Calculated properties

W + Pb system (two neutral atoms in free space), pair energy minus the sum of the isolated-atom energies, lowest state found by scalar-relativistic MP2 (remark: not checked against measurements; lacks spin-orbit coupling, which matters here; less sure, as one determinant describes the pair poorly) => interaction energy (2 Å apart) 3.073 eV
Mn + W system (two neutral atoms in free space), pair energy minus the sum of the isolated-atom energies, lowest state found by scalar-relativistic Hartree-Fock (remark: not checked against measurements) => interaction energy (0.3 Å apart) 10181.4 eV, interaction energy (0.35 Å apart) 6765.2 eV, interaction energy (0.4 Å apart) 4584.6 eV, interaction energy (0.45 Å apart) 3188.4 eV, interaction energy (0.5 Å apart) 2280.9 eV, interaction energy (0.6 Å apart) 1234.8 eV
Nb + Xe system (two neutral atoms in free space), pair energy minus the sum of the isolated-atom energies, lowest state found by scalar-relativistic ωB97M-V (remark: not checked against measurements) => interaction energy (1.4 Å apart) 62.67 eV, interaction energy (1.5 Å apart) 43.01 eV, interaction energy (1.6 Å apart) 29.63 eV, interaction energy (1.8 Å apart) 14.15 eV, interaction energy (2 Å apart) 6.554 eV, interaction energy (2.2 Å apart) 2.806 eV
Be + Ba system (two neutral atoms in free space), pair energy minus the sum of the isolated-atom energies, lowest state found by scalar-relativistic MP2 (remark: not checked against measurements) => interaction energy (0.125 Å apart) 10150.4 eV, interaction energy (0.15 Å apart) 7412.6 eV, interaction energy (0.2 Å apart) 4338.4 eV, interaction energy (0.25 Å apart) 2712.6 eV, interaction energy (0.3 Å apart) 1794.1 eV, interaction energy (0.35 Å apart) 1251.7 eV
K + Ag system (two neutral atoms in free space), pair energy minus the sum of the isolated-atom energies, lowest state found by scalar-relativistic CCSD(T) (remark: not checked against measurements) => interaction energy (1.3 Å apart) 36.56 eV, interaction energy (1.4 Å apart) 24.36 eV, interaction energy (1.5 Å apart) 16.17 eV, interaction energy (1.6 Å apart) 10.66 eV, interaction energy (1.8 Å apart) 4.423 eV, interaction energy (2 Å apart) 1.432 eV
Li + Cd system (two neutral atoms in free space), pair energy minus the sum of the isolated-atom energies, lowest state found by scalar-relativistic r²SCAN (remark: not checked against measurements) => interaction energy (1.4 Å apart) 7.408 eV, interaction energy (1.5 Å apart) 5.362 eV, interaction energy (1.6 Å apart) 3.909 eV, interaction energy (1.8 Å apart) 2.108 eV, interaction energy (2 Å apart) 1.010 eV, interaction energy (2.2 Å apart) 0.353 eV
Te + Cs system (two neutral atoms in free space), pair energy minus the sum of the isolated-atom energies, lowest state found by scalar-relativistic ωB97M-V (remark: not checked against measurements) => interaction energy (1.4 Å apart) 79.13 eV, interaction energy (1.5 Å apart) 56.14 eV, interaction energy (1.6 Å apart) 39.63 eV, interaction energy (1.8 Å apart) 19.69 eV, interaction energy (2 Å apart) 9.355 eV, interaction energy (2.2 Å apart) 3.707 eV
an isolated pair of neutral La and Ta atoms, lowest electronic state found, relative to the separate atoms by scalar-relativistic PBE0 (remark: not checked against measurements) => interaction energy (0.4 Å apart) 8654.8 eV, interaction energy (0.45 Å apart) 5971.8 eV, interaction energy (0.5 Å apart) 4266.9 eV, interaction energy (0.6 Å apart) 2331.4 eV, interaction energy (0.7 Å apart) 1330.2 eV, interaction energy (0.8 Å apart) 786.9 eV
an isolated pair of neutral Mg and In atoms, lowest electronic state found, relative to the separate atoms by scalar-relativistic MP2 (remark: not checked against measurements) => interaction energy (1.1 Å apart) 66.18 eV, interaction energy (1.2 Å apart) 43.49 eV, interaction energy (1.3 Å apart) 29.37 eV, interaction energy (1.4 Å apart) 20.33 eV, interaction energy (1.5 Å apart) 14.35 eV, interaction energy (1.6 Å apart) 10.28 eV
Li + Si system (two neutral atoms in free space), pair energy minus the sum of the isolated-atom energies, lowest state found by scalar-relativistic r²SCAN (remark: not checked against measurements) => interaction energy (2 Å apart) -1.523 eV
P + S system (two neutral atoms in free space), pair energy minus the sum of the isolated-atom energies, lowest state found by scalar-relativistic MP2 (remark: not checked against measurements) => interaction energy (0.4 Å apart) 1160.8 eV, interaction energy (0.45 Å apart) 841.8 eV, interaction energy (0.5 Å apart) 621.4 eV, interaction energy (0.6 Å apart) 360.7 eV, interaction energy (0.7 Å apart) 225.7 eV, interaction energy (0.8 Å apart) 149.2 eV
Ni + Sn system (two neutral atoms in free space), pair energy minus the sum of the isolated-atom energies, lowest state found by scalar-relativistic ωB97M-V (remark: not checked against measurements) => interaction energy (1.3 Å apart) 38.77 eV, interaction energy (1.4 Å apart) 24.35 eV, interaction energy (1.5 Å apart) 14.90 eV, interaction energy (1.6 Å apart) 8.588 eV, interaction energy (1.8 Å apart) 1.972 eV, interaction energy (2 Å apart) -0.563 eV
Pd + Re system (two neutral atoms in free space), pair energy minus the sum of the isolated-atom energies, lowest state found by scalar-relativistic LDA (remark: not checked against measurements; lacks spin-orbit coupling, which matters here) => interaction energy (1.8 Å apart) 1.323 eV, interaction energy (2 Å apart) -2.172 eV, interaction energy (2.2 Å apart) -3.219 eV
Ar + Sn system (two neutral atoms in free space), pair energy minus the sum of the isolated-atom energies, lowest state found by scalar-relativistic r²SCAN (remark: not checked against measurements) => interaction energy (0.25 Å apart) 9395.1 eV, interaction energy (0.3 Å apart) 6273.5 eV, interaction energy (0.35 Å apart) 4249.2 eV, interaction energy (0.4 Å apart) 2984.0 eV, interaction energy (0.45 Å apart) 2167.7 eV, interaction energy (0.5 Å apart) 1619.8 eV
an isolated pair of neutral Ga and Re atoms, lowest electronic state found, relative to the separate atoms by scalar-relativistic Hartree-Fock (remark: not checked against measurements; lacks spin-orbit coupling, which matters here) => interaction energy (1 Å apart) 176.7 eV, interaction energy (1.1 Å apart) 113.7 eV, interaction energy (1.2 Å apart) 74.33 eV, interaction energy (1.3 Å apart) 49.56 eV, interaction energy (1.4 Å apart) 32.59 eV, interaction energy (1.5 Å apart) 21.51 eV
Al + Mo system (two neutral atoms in free space), pair energy minus the sum of the isolated-atom energies, lowest state found by scalar-relativistic Hartree-Fock (remark: not checked against measurements) => interaction energy (1.1 Å apart) 71.22 eV, interaction energy (1.2 Å apart) 47.00 eV, interaction energy (1.3 Å apart) 31.59 eV, interaction energy (1.4 Å apart) 21.64 eV, interaction energy (1.5 Å apart) 15.00 eV, interaction energy (1.6 Å apart) 10.61 eV